formula & space group & theory & result \\
\hline
orthorhombic La5IrAu2 & Pbam & r2SCAN+rVV10 & density 9.02 g/cm³; energy above competing phases 21 meV/atom; cohesive energy 5.24 eV/atom; states at Fermi level 1.03 per eV per atom \\
hexagonal Pd7B3 & P63mc & PBEsol & density 10.73 g/cm³; energy above competing phases 12 meV/atom; states at Fermi level 0.36 per eV per atom \\
CuSn2As3 & Cc & r2SCAN+rVV10 & density 5.77 g/cm³; energy above competing phases -27 meV/atom; cohesive energy 3.47 eV/atom; states at Fermi level 0.01 per eV per atom \\
tetragonal Bi2O2Se & I4/mmm & r2SCAN+rVV10 & density 9.58 g/cm³; energy above competing phases -70 meV/atom; cohesive energy 3.81 eV/atom \\